DFT results

Formula, Space group, Case, Functional, Remark, Result, experiment
NbIr3, P63/mmc, "(10-10)-oriented surface, 9.6 Å thick layer", rev-vdW-DF2, -, electron work function 4.94 eV, -
Ba3SrTa2O9, P63/m, "V(Ta)^{0} center, simulation box of 30 atoms", r2SCAN, "doubtful: the cell, or its vacuum, may be too small for this result", mean radial shift ⟨Δr⟩ of the defect's first neighbours (negative if inward) 0.434 Å; maximum host-atom displacement 1.002 Å, -
MgZrPdZn, F-43m, "(110)-oriented surface, 9.2 Å thick layer", HSE06, -, calculated band gap 0.00 eV, -
LaYAl2, I4/mmm, -, PBEsol, -, atomic volume 24.5 Å³ per atom, -
Pb3CdSnS5, R3m, "(11-20) surface, 6.1 Å film", r2SCAN, -, electron affinity χ 4.08 eV, -
NiCu2Al2, Cm, "(010)-oriented surface, 5.3 Å thick layer", HISS, doubtful: it includes the strain energy of another functional's geometry, E_surf 1.78 J/m^2, -
Ag3Cu2, P4/nmm, -, r2SCAN, -, N(E) within ~0.2 eV of EF 0.269 states/eV per atom, -
Tl2LiAgIBrCl2, Pmm2, -, r2SCAN, -, atomic volume 29.9 Å³ per atom, -
YIrSi3, I4mm, "(100) surface, 8.3 Å film", MS-PBEl, -, N(E) within ~0.2 eV of EF 0.384 states/eV per atom, -
NbRhAu, I4mm, -, PBEsol, -, N(E) within ~0.2 eV of EF 0.649 states/eV per atom; avg. Fermi velocity vF 3.447 10⁵ m/s, -
TaSn3S7Se, P3m1, -, rVV10, -, N(E) within ~0.4 eV of EF 0.238 states/eV per atom, -
SrRh2Sn2, I4/mmm, -, PBEsol, -, E_f -0.62 eV atom⁻¹, -
Hf6O, C2/m, "N substituting for O, 1 in 4", MACE-MPA-0 (machine-learned potential), -, ΔE_sub 1.86 eV, -
kotulskite (PdTe), -, -, HSE06, -, N(E) within ~0.4 eV of EF 0.413 states/eV per atom, -
CaAl2Se4, I422, -, PBEsol, -, modulus of rigidity (Hill average) 21.30 GPa; E_VRH 53.83 GPa; elastic tensor component C11 49.35 GPa; elastic tensor component C12 30.27 GPa; elastic tensor component C13 19.65 GPa, -
HfTaS2Se2, C2/m, "sheet, 1 layer", LDA, -, calculated band gap 0.00 eV, -
Ba4O3, P-43m, "As(O) center, substitution level 1/12", r2SCAN, -, cell parameter a 6.131 Å; average bond length at the dopant site (4 nearest neighbors) 3.087 Å; ΔV/V (per-atom volumes) 3.475 %, -
SnP2O6F2, P-3, -, r2SCAN+D3(BJ), -, cell parameter a 5.028 Å; unit cell dimension c 6.606 Å, -
MnFe3Co2, Cmmm, -, PBEsol+SOC, -, net spin moment 2.14 μ_B/atom, -
CrSnO2, P63/mmc, "V(Sn)^{0} center, simulation box of 32 atoms", r2SCAN, doubtful, N(E) within ~0.4 eV of EF 0.151 states/eV per atom; spin polarization P close to the Fermi level 30.32 %, -
Sc5Pt4Ga, P4/mmm, "Pt(Sc)^{0} center (next to 8 Pt and 6 Sc), simulation box of 40 atoms", r2SCAN, -, maximum host-atom displacement 0.423 Å, -
BaLa2FeS5, I4/mcm, "Sb(Fe) center, substitution level 1/4", PBEsol, doubtful: it relaxed to a cell whose proportions differ from the given one's by over 8%, ΔE_sub 2.24 eV, -
Pb3SnSe4, P4/mmm, "(110) surface, 15.1 Å film", PBEsol, doubtful, E_surf 0.19 J/m^2, -
Ti2FePtSb2, I-42d, "(110)-oriented surface, 6.4 Å thick layer", HSE06, -, calculated smallest direct gap 0.711 eV, -
Sr4IrAu, P4/mmm, -, HSE06, -, calculated band gap 0.00 eV, -
Sr4CaO5, I4/m, "(110)-oriented surface, 11.3 Å thick layer", HISS, -, calculated band gap 3.86 eV, -
MoSi2O6, C2/c, "(001) surface, 4.9 Å film", HSE06, -, E_vac − E_VBM 5.38 eV, -
V2CGe, R3m, "(11-20)-oriented surface, 8.8 Å thick layer", vdW-DF2, -, calculated band gap 0.00 eV, "bulk V2CGe (MAX phase, P63/mmc): band gap 0 eV (a metal, no gap)"
FrLuO2, P63/mmc, "V(Lu)^{0} center, simulation box of 32 atoms", HSE06, doubtful: the cell's symmetry or starting geometry may have kept it from a lower structure, calculated width of the largest electronic gap close to EF 2.686 eV; calculated E_LUMO − E_HOMO 0.000 eV; net μ_spin per cell 3 μ_B; max. atomic spin moment ms 0.442 μ_B, -
Y3As2Bi, P-3m1, "V(Bi)^{0} center, simulation box of 24 atoms", HSEsol, -, N(E) within ~0.4 eV of EF 0.246 states/eV per atom, -
VNiGe, P63mc, -, PBEsol, -, cell parameter a 4.028 Å; unit cell dimension c 5.305 Å, -
SrNiCu2, R3m, "(11-20) surface, 6.2 Å film", HSE06, doubtful: it includes the strain energy of another functional's geometry, E_surf 0.99 J/m^2, -